Calculated properties

splitting of the silicon model compound Si(SiH3)F2-SiH3 at the Si-Si bond by the HF2⁻ anion in water, 4 further explicit waters, etchant at 1 mol/L, associative path by ωB97M-V/SMD//B3LYP-D4 (remark: this method missed its lab check; in ωB97M-V/SMD it lies below a neighboring minimum, so is no barrier from that side) → G(TS4) − G(separated reactants) at 25 °C (TS4 involving 2 H transfers) 19.8 kJ/mol
Zr-O bond breaking by H2O2(aq), without O-O scission, in ZrO2 modeled as a ZrF3-OZr(OH)3 cluster, 3 further explicit waters, etchant at 1 mol/L, a path on which the metal first binds the new group by ωB97M-V/SMD//B3LYP-D4 (remark: this method missed its lab check; includes the metal's uptake of water; the metal may hold too few waters; forms with a further bridge, which can be much lower, were left out) → TS4 Gibbs energy ΔG referenced to the separate reactants at 25 °C (Zr–O bond rupture) -69.4 kJ/mol
the aqueous oxidation of the Si-B bond of SiH2(OH)-BH3⁻ (a cluster model of boron-doped silicon) by H2SO5, 3 further explicit waters, etchant at 1 mol/L, its parts already together, multistep oxidation by r²SCAN-D4/SMD//B3LYP-D4 (remark: this method missed its lab check) → Gibbs energy of the fourth transition state relative to the separated reactants (B-O forms, Si-B breaks, O-O breaks and 2 H transfers, 25 °C) 14.0 kJ/mol, Gibbs free energy of the product complex relative to the separated reactants at 25 °C -482.7 kJ/mol
breaking of the Si-O bond in SiF3-OAl(OH)3⁻ by H3PO4 in aqueous solution, with the anion as a cluster model of a silicate of Al, 3 further explicit waters, etchant at 1 mol/L, associative path by ωB97M-V/C-PCM//B3LYP-D4 (remark: this method missed its lab check; includes the metal's uptake of water; the metal may hold too few waters; forms with a further bridge, which can be much lower, were left out) → G(TS4) − G(separated reactants) for H transfer at 25 °C -3.2 kJ/mol, Gibbs free energy of the fourth intermediate (adduct) relative to the separated reactants at 25 °C -9.4 kJ/mol, Gibbs free energy of the fifth transition state (Si–O bond cleavage) relative to the separated reactants at 25 °C 24.4 kJ/mol, Gibbs free energy of the product complex relative to the separated reactants at 25 °C -1.3 kJ/mol
the aqueous oxidation of the Si-Si bond of SiF3-SiH2SiH3 (a cluster model of silicon) by HO2⁻, 3 further explicit waters, etchant at 1 mol/L, multistep oxidation by r²SCAN-D4/SMD//B3LYP-D4 (remark: this method missed its lab check) → Gibbs energy of the fourth transition state relative to the separated reactants (2 Si-O bonds form, Si-Si breaks, O-O breaks and H transfer, 25 °C) -61.0 kJ/mol, Gibbs free energy of the product complex relative to the separated reactants at 25 °C -584.3 kJ/mol
reaction of SiF3–OSi(OH)F2 (model compound for SiO2) with HF and the H3O⁺ ion that cleaves the Si–O linkage in water, 3 further explicit waters, etchant at 1 mol/L, its parts already together, associative path by LC-ωPBE-D3(BJ)/SMD//B3LYP-D4 (remark: this method missed its lab check) → TS4 Gibbs energy ΔG referenced to the separate reactants at 25 °C (Si–O bond rupture) 38.7 kJ/mol, Gibbs free energy of the product complex relative to the separated reactants at 25 °C 32.9 kJ/mol
the aqueous cleavage of the Si-N bond of SiF3-N(CH3)2 (a cluster model of SiCN) by water (helped by H3PO4), 3 further explicit waters, etchant at 1 mol/L, associative path by LC-ωPBE-D3(BJ)/SMD//B3LYP-D4 (remark: this method missed its lab check; no saddle was found, so a constrained structure stands in for it) → TS4 Gibbs energy ΔG referenced to the separate reactants at 25 °C (Si–N bond rupture) -3.5 kJ/mol
silicon nitride wet-etch step in which H2O cleaves the Si-N bond of the model cluster SiF3-N(SiH3)2 in aqueous solution, 6 further explicit waters, in pure water, associative path by PBE0-D3(BJ)/SMD//B3LYP-D4 (remark: this method missed its lab check) → TS4 Gibbs energy ΔG referenced to the separate reactants at 25 °C (Si–N bond rupture) 13.4 kJ/mol, Gibbs free energy of the product complex relative to the separated reactants at 25 °C -19.1 kJ/mol
HF2⁻ attack on a VO(OH)2-OVO(OH)2 cluster representing V2O5 with V–O bond rupture in aqueous medium, 3 further explicit waters, etchant at 1 mol/L, a path on which the metal first binds the new group by ωB97M-V/SMD//B3LYP-D4 (remark: this method missed its lab check; includes the metal's uptake of water; the metal may hold too few waters; forms with a further bridge, which can be much lower, were left out) → TS4 Gibbs energy ΔG referenced to the separate reactants at 25 °C (V–O bond rupture) 12.2 kJ/mol, Gibbs free energy of the product complex relative to the separated reactants at 25 °C -7.3 kJ/mol
Si–N bond cleavage in water of the SiRN model cluster Si(SiH3)2(NH2)–NHSiH3 by OH⁻, 3 further explicit waters, etchant at 1 mol/L, associative path by ωB97M-V/SMD//B3LYP-D4 (remark: this method missed its lab check; in ωB97M-V/SMD it lies below a neighboring minimum, so is no barrier from that side) → G(TS4) − G(separated reactants) for H transfer at 25 °C 36.9 kJ/mol
Si-N bond breaking by HF(aq) in SiCN modeled as a SiF3-N(CH3)2 cluster, 3 further explicit waters, etchant at 1 mol/L, associative path by ωB97M-V/SMD//B3LYP-D4 (remark: this method missed its lab check; no saddle was found, so a constrained structure stands in for it) → TS4 Gibbs energy ΔG referenced to the separate reactants at 25 °C (Si–N bond rupture) -22.1 kJ/mol
Zr-O bond breaking by H3PO4(aq) in ZrO2 modeled as a ZrF3-OZr(OH)3 cluster, 3 further explicit waters, etchant at 1 mol/L, a path on which the metal first binds the new group by ωB97M-V/SMD//B3LYP-D4 (remark: this method missed its lab check; includes the metal's uptake of water; the metal may hold too few waters; forms with a further bridge, which can be much lower, were left out) → TS4 Gibbs energy ΔG referenced to the separate reactants at 25 °C (Zr–O bond rupture) -102.0 kJ/mol, Gibbs free energy of the product complex relative to the separated reactants at 25 °C -102.6 kJ/mol
Sn-O bond breaking by H3PO4(aq) in SnO2 modeled as a Sn(OH)3-OSn(OH)3 cluster, no further explicit waters, etchant at 1 mol/L, a path on which the metal first binds the new group by ωB97M-V/SMD//B3LYP-D4 (remark: this method missed its lab check; in ωB97M-V/SMD it lies below a neighboring minimum, so is no barrier from that side; includes the metal's uptake of water; the metal may hold too few waters; forms with a further bridge, which can be much lower, were left out) → TS4 Gibbs energy ΔG referenced to the separate reactants at 25 °C (Sn–O bond rupture) -11.9 kJ/mol
the aqueous cleavage of the Si-N bond of Si(NH2)3-N(SiH3)2 (a cluster model of silicon nitride) by HF2⁻ with NH4⁺, 3 further explicit waters, etchant at 1 mol/L, its parts already together, associative path by ωB97M-V/C-PCM//B3LYP-D4 (remark: this method missed its lab check) → G(TS4) − G(separated reactants) for Si–N cleavage with H transfer at 25 °C 31.2 kJ/mol, Gibbs free energy of the product complex relative to the separated reactants at 25 °C -53.4 kJ/mol